DFT results

Pd2Ag5 (C2/c, monoclinic) by PET-OMat-S (machine-learned potential) => formation energy -0.1 eV per atom
Ga2NP (P1, triclinic) by HSE06 => volume 15 Å³ per atom
ordered Ge0.75Si0.25 (P21/m, monoclinic), Ga replacing Ge (site 4 of 6), 1 out of 24 by vdW-DF2 (remark: doubtful: it includes the strain energy of another functional's geometry) => substitution energy 0.0 eV
SnZr2MoS8 (C2/m), neutral Sn-on-S antisite (next to 1 Sn and 2 Zr), 24-atom cell by PBEsol => density of states within about 0.4 eV of the Fermi level 0.294 states/eV per atom
Nb5Pt (P-1) by r2SCAN => bulk modulus 199 GPa
(100) Ba2Mn3As2O2 surface (I4/mmm, tetragonal), 3.9 Å thick layer by HSE06 (remark: not the ground state; doubtful: it includes the strain energy of another functional's geometry) => surface energy 0.5 J/m²
Ba2AgO4 (I4/mmm, tetragonal) by optB86b-vdW => density of states within about 0.2 eV of the Fermi level 0.248 states/eV per atom
Hg5SeTe4 (Cm), (010) surface, 9.1 Å film by PBEsol (remark: doubtful: the cells may differ in a second way, such as a distortion that only some of them made, so their differences needn't come from the stated change) => electron affinity 4.3 eV
fluorite-type PtSn2 (Fm-3m), (311) surface, 7.8 Å film by r²SCAN+rVV10 => surface energy 1.0 J/m²
ScNiP (Pnma), (010) surface, 3.7 Å film by PBEsol+DMFT => largest lasting moment of a d shell in the paramagnet 0.055 μB, largest instantaneous moment of a d shell 0.976 μB, mass enhancement of the quasiparticles 1.075
Ti2WGa2 (P4/mbm) by PBEsol => volume 15 Å³ per atom
Mo12IrNiAl2 (Pmm2) by BEEF-vdW (remark: doubtful: the average over energy may be far from the value at the Fermi level itself, and can even change the other way) => density of states within about 0.4 eV of the Fermi level 0.824 states/eV per atom